Simulation summary

At the r2SCAN level, a (10-10)-oriented Fe6Ga2B surface (space group P-62m, no. 189) shows an adsorption energy of F by r2SCAN of -1.123 eV.
At the r2SCAN level, the (101) surface of MnNiAl2 (space group P4/mmm) shows a surface energy of 1.93 J/m².
According to r2SCAN+rVV10, PrSn3 (space group Pm-3m) has a bulk modulus of 64 GPa.
According to r2SCAN+rVV10, a (100)-oriented Cu2InAlS4 surface (space group I-4, no. 82) has a surface energy of 1.23 J/m².
At the the RPA on formation and cohesion (on r2SCAN's orbitals) level, HfZr4N5 (space group I4/m, no. 87) (remark: from hcp Zr) shows a formation energy by the RPA of -1.84 eV per atom.
According to r2SCAN+rVV10, Cu2SnBr6 (space group P2_1/c, no. 14) has a density of 4.93 g/cm³, an energy above competing phases of 33 meV/atom and a cohesive energy of 2.84 eV/atom.
At the r2SCAN level, ErCuAs2 (space group P4/nmm, no. 129) shows a shear modulus of 52 GPa and a Young's modulus of 134 GPa.
At the r2SCAN level, Mg3HgTe4 (space group P-43m) shows an electronic permittivity by r2SCAN of 6.29.